r2SCAN predicts that the (100) surface of RbKS3 in Cmc21 (11.0 Å film) has a calculated band gap Eg of 1.75 eV.
r2SCAN gives monoclinic Li2NaN3C3O3 in Cm, No. 8 (remark: doubtful: it includes the strain energy of another functional's geometry) a ΔHf of -1.10 eV atom⁻¹.
LDA gives a freestanding sheet of trigonal GaInSeTe in P3m1, No. 156 (1-layer slab) (remark: doubtful) an ionization energy of 5.61 eV.
r2SCAN predicts that bismuth on the silicon site (Bi_{Si}) (site 4 of 4) in trigonal Sn2Si4C5Ge in P3m1, No. 156 (25% Bi substitution) has an average distance from the dopant site to its 3 nearest neighbors of 2.255 Å and an atomic volume change ΔΩ/Ω0 of 17.94 %.
PBEsol gives a neutral silicon vacancy defect (Vac_{Si}) (site 2 of 3) in monoclinic Ge2Si3 in C2/m, No. 12 (Si-rich limit, 30-atom supercell) (remark: doubtful) an E_f of 1.95 eV.
PBE predicts that zirconium on the tantalum site (Zr_{Ta}) (site 1 of 2) in monoclinic Mo2Ta3C5 in C2/m, No. 12 (substituted fraction x = 1/9) has an electronic DOS in a window of about ±0.4 eV centered on the Fermi energy of 0.353 states/eV per atom.
r2SCAN gives chromium on the iron site (Cr_{Fe}) in B2 FeCo in Pm-3m, No. 221 (substituted fraction x = 1/16) an electronic DOS in a window of about ±0.4 eV centered on the Fermi energy of 0.367 states/eV per atom, a spin polarization around the Fermi energy of -10.65 %, a net spin magnetic moment per cell of 75.14 μB and a highest spin magnetic moment among all atomic sites of 3.044 μB.
PBE gives a neutral aluminum vacancy defect (Vac_{Al}) (site 1 of 2) in monoclinic AlGa3N4 in Cm, No. 8 (32-atom cell, μi = μi(pure element)) an E_f of 8.72 eV.
HSE06 predicts that the (10-10) surface of Al2S3 in R-3c (5.2 Å film) has an ionization energy of 7.37 eV.
PBEsol predicts that tin on the niobium site (Sn_{Nb}) (3-fold site) in rhombohedral Nb2LiNaO6 in R3, No. 146 (substituted fraction x = 1/8) has a net spin magnetic moment per cell of 1 μB and a highest spin magnetic moment among all atomic sites of 0.160 μB.
LDA predicts that the (1 1 1) surface of iridium (Ir) (film thickness 6.7 Å) has an electronic DOS in a window of about ±0.2 eV centered on the Fermi energy of 1.355 states/eV per atom.
PET-OMat-S (machine-learned potential) predicts that the (11-20) surface of trigonal ZnMgSSe in P3m1, No. 156 (film thickness 6.1 Å) has a surface energy γ of 0.42 J/m^2.